Simulation summary

With rSCAN, we obtain for V$_{Zr}$ (q = 0) in Mg$_3$Zr$_2$Ga$_3$ (Pmmm) (supercell size: 32 atoms) a density of states within about 0.4 eV of the Fermi energy of 0.339 states/eV per atom.
With DFT-HSE06, we obtain for Ca$_2$AuNi$_3$Ge$_4$ (P-4m2) a density of states within about 0.4 eV of the Fermi energy of 0.370 states/eV per atom.
With vdW-DF2, we obtain for a (10-10) slab of Sc$_8$Te (P-62m) (21.7 Å thick layer) (remark: doubtful: it includes the strain energy of another functional's geometry) a surface formation energy of 1.24 J/m².
Calculations on a (111) slab of Mg$_6$Ga$_2$N (Fm-3m) (9.9 Å thick layer) with rev-vdW-DF2 yield a density of states within about 0.2 eV of the Fermi energy of 0.428 states/eV per atom.
Calculations on I$_{Te}$ (6-fold site) in Te$_4$O$_9$ (R-3) (sublattice concentration 1/8) with SevenNet-l3i5 (machine-learned potential) (remark: doubtful: it includes the strain energy of another functional's geometry) yield a substitutional energy of 2.98 eV.
With HLE17, we obtain for ZnAg$_2$SiS$_4$ (Fmm2) a m$_e$* of 0.28 m_e.
With rev-vdW-DF2, we obtain for a freestanding sheet of Pb$_2$CdI$_6$ (P-31m) (2L) an electron affinity (EA) of 4.09 eV.
With DFT-HSE06, we obtain for Se substituting for S (4-fold site) in BaCo2S3 (Cmcm) (1 in 12) (remark: doubtful: the run may have ended in a false, metastable or unconverged electronic or spin state) a density of states within about 0.4 eV of the Fermi energy of 0.043 states/eV per atom and a spin polarization P close to the Fermi level of 17.18 %.